LaRhNiP2 [P4/nmm] by r²SCAN+rVV10 => V/N 15.9 Å³/atom
Ca3Ru4Ge4 [I-43m] by LDA => mean density of states in a window of roughly ±0.4 eV centred on E_F 0.544 states/eV per atom
PdAg4Zn5(101) surface [P4/mmm], 12.1 Å film by r2SCAN => mean density of states in a window of roughly ±0.2 eV centred on E_F 0.284 states/eV per atom
MgYAuAg, (110)-oriented film, about 7 Å thick, with Cu for the outermost Ag by r2SCAN => calculated bandgap energy 0.00 eV
IrNiSi4 [R-3m], antimony atom occupying a silicon lattice site (4-fold site), 1 in 16 by OFR2 => mean density of states in a window of roughly ±0.4 eV centred on E_F 0.257 states/eV per atom
Ag2Cu3F8(110) surface [C2/m], 5.1 Å film by r2SCAN => γ_surf 0.28 J m⁻²
CsRbTe3 [Cmc21], (110) surface, 13.7 Å film by LDA => calculated bandgap energy 0.77 eV
Al7P4As3 [C2], tin atom occupying a phosphorus lattice site (site 2 of 2), 1 in 8 by PBEsol+D3 (remark: doubtful) => total spin moment m_s of the cell 0.018 Bohr magnetons, highest spin magnetic moment among all atomic sites 0.005 Bohr magnetons
zinc tin antimonide [I-42d], niobium atom occupying a tin lattice site, 1 in 8 by r2SCAN => total spin moment m_s of the cell 1 Bohr magnetons, highest spin magnetic moment among all atomic sites 0.860 Bohr magnetons
Zr2VAl3 [R-3m], neutral aluminum antisite on the zirconium site, 24-atom cell, from the pure elements by HSE06 (remark: doubtful: it includes the strain energy of another functional's geometry) => ΔE_f 0.74 eV
Nb4W2RuCu [R-3m], tantalum atom occupying a tungsten lattice site, 1 in 8 by PBEsol => ΔE_sub 0.05 eV
cobalt monoaluminide [P3m1] by PET-OMat-S (machine-learned potential) => V/N 12.7 Å³/atom
C49 titanium disilicide(110) surface [Cmcm], 17.0 Å film by HSE06 (remark: doubtful: it includes the strain energy of another functional's geometry) => γ_surf 2.03 J m⁻²
NaReF6 [Fm-3m], Mo substituting for Re, 1 in 4 by r2SCAN (remark: doubtful: the run may have ended in a false, metastable or unconverged electronic or spin state) => mean density of states in a window of roughly ±0.4 eV centred on E_F 0.492 states/eV per atom, DOS spin polarization near E_F 99.73 %, highest spin magnetic moment among all atomic sites 1.175 Bohr magnetons
LaRuNiGa2 [P4/nmm], neutral ruthenium antisite on the gallium site (5-fold site), 30-atom cell, from the pure elements by optB88-vdW (remark: doubtful: it includes the strain energy of another functional's geometry) => ΔE_f 1.37 eV
CsMnCl3 [Pm-3m] by r2SCAN => highest spin magnetic moment among all atomic sites 4.455 Bohr magnetons
CoPtPdNi [I-4m2] by vdW-DF-cx (remark: doubtful: it includes the strain energy of another functional's geometry) => formation energy from the elements -0.01 eV/atom
ordered Sn0.5Ge2.5C [Cm], aluminum atom occupying a carbon lattice site (next to 2 Ge and 2 Sn), 1 in 8 by LDA (remark: doubtful: it includes the strain energy of another functional's geometry) => ΔE_sub -0.09 eV
Ir4Cu [I4/m], gold atom occupying a copper lattice site, 1 in 8 by vdW-DF3-opt1 (remark: doubtful: it includes the strain energy of another functional's geometry) => ΔE_sub 0.97 eV
Ca6Au5Cu [Cmmm], neutral native copper interstitial, 36-atom cell by HSE12s => mean density of states in a window of roughly ±0.4 eV centred on E_F 0.557 states/eV per atom
CsKPb2Bi2 [Cm] by PBEsol (remark: doubtful: this method may have relaxed the cell to another structure than the given one) => mean density of states in a window of roughly ±0.4 eV centred on E_F 0.309 states/eV per atom
Co2PtNiCu4 [P3m1], (11-20) surface, 5.1 Å film by r2SCAN => total magnetic moment per atom 0.55 μ_B/atom
ZrTa2WC4(11-20) surface [R3m], 4.7 Å film by r2SCAN => mean density of states in a window of roughly ±0.2 eV centred on E_F 0.463 states/eV per atom
HfNi6Zn [P-6m2] by HSE06 (remark: doubtful) => formation energy from the elements -0.23 eV/atom
Cd2Zn4S2TeSe3 [C2] by Stillinger-Weber (force field) => incompressibility 75 GPa
Mg2RhAu [P4/mmm], neutral magnesium antisite on the rhodium site, 32-atom cell, from the pure elements by r2SCAN => ΔE_f 1.24 eV
ordered Mg0.5Cd0.5Te [Pmc21], zinc atom occupying a magnesium lattice site, 1 in 8 by HSE06 => calculated largest spacing between adjacent energy levels near the Fermi level 2.283 eV, calculated energy separation between the highest filled and lowest empty states 2.283 eV
TaW8Mo3 [C2/m], neutral tungsten antisite on the molybdenum site (next to 1 Mo and 7 W), 36-atom cell, from the pure elements by PBEsol => ΔE_f -0.02 eV
Ti4Zr2C5 [R-3m], neutral Ti-on-Zr antisite, 33-atom cell by r²SCAN+SOC => mean density of states in a window of roughly ±0.4 eV centred on E_F 0.474 states/eV per atom
Pd4In3 [R-3], aluminum atom occupying an indium lattice site, 1 in 12 by PBEsol => ΔE_sub -0.74 eV
Hg6ZnSe3Te4 [Cm], neutral native selenium interstitial, 42-atom cell, from the pure elements by BEEF-vdW (remark: doubtful: it includes the strain energy of another functional's geometry) => ΔE_f 1.32 eV
Mg6In2N [P4/mmm], neutral N vacancy, 36-atom cell by SCAN+rVV10 => mean density of states in a window of roughly ±0.4 eV centred on E_F 0.337 states/eV per atom